Compound; Space group; System; Theory; Remark; Result
ordered SnS0.5Se1.5; C2/m, no. 12; C2/m order with 46% unlike pairs; DFT (LDA); doubtful: it includes the strain energy of another functional's geometry; relative energy vs. the Cm ordering with 50% heteroatomic pairs 0.064 meV per atom
Mo5Al3; I4/mcm; at 4 GPa; DFT-r2SCAN; -; "lattice parameter a 9.857 Å; unit-cell edge length c 4.938 Å; density ρ 7.763 g cm⁻³; ⟨d_NN⟩ 2.553 Å; average Al-site bond length (10 nearest neighbors) 2.688 Å"
C7H4I2O; P2_1, no. 4; -; DFT (LDA); -; computed band gap 1.9 eV
copper sulfide (Cu2S3); R-3m, no. 166; -; r2SCAN+D3(BJ); -; density of electronic states g(E) within roughly 0.2 eV on either side of the Fermi level 0.580 states/eV per atom
Bi2CaGeO6; R3, no. 146; on the lattice of CaBi2NbO6; DFT-r2SCAN; -; 50th-percentile optical transition energy 6.211 eV
O8SiSrTaV; P3, no. 143; -; DFT-HSE06; -; average electron effective mass 3.90 m_0
scandium nickel oxide (Sc2Ni2O7); Fd-3m, no. 227; -; PET-OMAD-S (machine-learned potential); -; "modulus of rigidity (Hill average) 122.1 GPa; E_VRH 309.1 GPa; elastic tensor component C11 382.8 GPa; elastic tensor component C12 138.9 GPa; elastic tensor component C44 122.1 GPa; polycrystalline Poisson's ratio ν (Hill average) 0.266"
Na2SSe3Ta2; P3m1, no. 156; +2% biaxial strain in the (0001) plane, other dimensions held; DFT-PBEsol; -; average electron effective mass 0.50 m_0
RbMgBiCl6; P312; at 3 GPa; PET-MAD-S 1.6 (machine-learned potential); -; atomic volume 28 Å³/atom
CoPt7 intermetallic; Fm-3m, no. 225; +2% biaxial strain in the (001) plane, other dimensions held; DFT (LDA); -; average in-plane normal stress (+ tensile, − compressive) 11.39 GPa
MgLa2SiO6; R-3; -; DFT-HSE06; -; "density ρ 6.445 g cm⁻³; ⟨d_NN⟩ 1.953 Å; lattice parameter a 5.390 Å; unit-cell edge length c 13.09 Å; average Si-site bond length (6 nearest neighbors) 1.793 Å"
ScMn2Al4 intermetallic; I4/mmm, no. 139; -; DFT-PBEsol; -; net magnetic moment μ 0.5 μB per atom
carbon ditelluride; P6_3/mmc, no. 194; -; MS-PBEl; doubtful: it includes the strain energy of another functional's geometry; energy relative to the Ibam phase 251.0 meV per atom
strontium iridium phosphide (SrIr2P2); I4/mmm, no. 139; +3% uniaxial strain along [110], other dimensions held; optB88-vdW; -; density of electronic states g(E) within roughly 0.2 eV on either side of the Fermi level 0.469 states/eV per atom
Co2Pt3Pd2; C2/m; spins alternating (010) planes; DFT-r2SCAN; doubtful: the cell isn't fully relaxed; atomic volume 14 Å³/atom
NbMoCo10 intermetallic; P312, no. 149; at 1.5 GPa; DFT-PBEsol; -; computed band gap 0.0 eV